First-principles data

Task: estimate the PBEsol result for the (100) Br5Na3Tl2 surface (C2/m) (18.9 Å film).
Answer: electron affinity (EA) 2.93 eV

Task: estimate the PBEsol result for the (110) surface of LiAlTe2 (I-42d) (11.2 Å film).
Answer: electron affinity (EA) 3.68 eV

Q: What does HSE06 give for the (010) GeO8Ti2Zr surface (Cmm2) (9.9 Å film)?
A: The electron affinity (EA) is 5.37 eV.

Task: estimate the HLE16 result for the (100) surface of HfSi2C3 (Imm2) (8.0 Å film).
Answer: electron affinity (EA) 4.19 eV

Task: estimate the r²SCAN result for the (010) CrMnO6Y2 surface (P21/c) (11.3 Å film) (remark: not the ground state).
Answer: electron affinity (EA) 3.89 eV

Task: estimate the SG4 result for the (100) CaCr2O8Sr surface (I-4m2) (7.4 Å film).
Answer: electron affinity (EA) 4.38 eV

Task: estimate the r²SCAN result for the (110) surface of Ba2SrSeO6 (Fm-3m) (11.8 Å film).
Answer: electron affinity (EA) 2.45 eV

Q: What does r²SCAN give for the (001) LaO4V surface (I41/a) (5.9 Å film)?
A: The electron affinity (EA) is 3.37 eV.

Task: estimate the HISS result for the (100) Fr2H2Pt surface (I4/mmm) (4.4 Å film).
Answer: electron affinity (EA) 1.03 eV

Task: estimate the PBEsol+D3(BJ) result for a two-dimensional (2D) nanosheet of GaIn3Se4 (remark: doubtful).
Answer: electron affinity (EA) 4.32 eV

Task: estimate the EV93 result for a two-dimensional (2D) nanosheet of Ga2In2S3Se (Cm) (1 layer) (remark: doubtful).
Answer: electron affinity (EA) 3.64 eV

Q: What does HSE06+D3(BJ) give for a sheet of SbP (R3m) (1 layer) (remark: doubtful)?
A: The electron affinity (EA) is 3.29 eV.

Q: What does PBEsol give for the (100) As2In3P surface (Imm2) (6.4 Å film)?
A: The electron affinity (EA) is 4.60 eV.

Q: What does SCAN+rVV10 give for the (010) CuNbTe2 surface (P21/m) (7.5 Å film)?
A: The electron affinity (EA) is 4.25 eV.

Q: What does vdW-DF2 give for the (11-20) Cs2O6PdTe surface (P-3m1) (6.4 Å film)?
A: The electron affinity (EA) is 3.72 eV.

Q: What does HSE06 give for the (100) BaCoO8Te2 surface (C2/m) (8.5 Å film)?
A: The electron affinity (EA) is 4.68 eV.

Q: What does HISS+SOC give for the (010) BeCdHgTe3 surface (Cm) (10.9 Å film)?
A: The electron affinity (EA) is 3.44 eV.

Q: What does PBEsol give for the (001) surface of Ni2PtF8 (C2/m) (8.3 Å film) (remark: not the ground state)?
A: The electron affinity (EA) is 6.18 eV.

Task: estimate the HSE03 result for a two-dimensional (2D) nanosheet of Mo2O11TaV (R3m) (2 layers) (remark: doubtful).
Answer: electron affinity (EA) 7.86 eV

Q: What does SCAN+rVV10 give for the (010) surface of RhAsP (P21/c) (11.8 Å film)?
A: The electron affinity (EA) is 5.06 eV.

Q: What does r²SCAN give for a neutral vacant Cl site (Va_Cl) in a sheet of AsClTe (36-atom cell) (remark: doubtful)?
A: The electron affinity (EA) is 5.44 eV.

Q: What does HSE03 give for the (100) Al4GaSb5 surface (I-4m2) (6.5 Å film)?
A: The electron affinity (EA) is 4.71 eV.

Q: What does PBEsol give for the (010) Ga2O7Ti2 surface (P21/c) (14.7 Å film)?
A: The electron affinity (EA) is 4.21 eV.

Q: What does r²SCAN give for the (100) surface of CsGdTe4 (P4/nbm) (10.2 Å film)?
A: The electron affinity (EA) is 3.60 eV.

Task: estimate the PBEsol result for the (100) surface of Si2CSn (Fmm2) (12.8 Å film).
Answer: electron affinity (EA) 4.16 eV

Task: estimate the HISS result for a two-dimensional (2D) nanosheet of BGaNP.
Answer: electron affinity (EA) 3.57 eV

Task: estimate the MS0 result for a (111) thin film of CeO2 (about 9 Å thick).
Answer: electron affinity (EA) 4.30 eV

Task: estimate the sX-LDA result for the (11-20) AlGa3P3Sb surface (R3m) (7.9 Å film).
Answer: electron affinity (EA) 4.21 eV

Q: What does r2SCAN+D3(BJ) give for a sheet of Al2Se5 (C2/m) (1 layer)?
A: The electron affinity (EA) is 3.88 eV.

Task: estimate the HSE06 result for the (100) perovskite CaFeO3 surface (Pnma) (7.9 Å film) (remark: doubtful).
Answer: electron affinity (EA) 6.28 eV

Task: estimate the r2SCAN+D3(BJ) result for the (110) Cl6K2S surface (C2/m) (11.1 Å film).
Answer: electron affinity (EA) 4.22 eV

Q: What does HSE06 give for the (100) surface of PbSe2 (I4/mcm) (9.6 Å film)?
A: The electron affinity (EA) is 4.63 eV.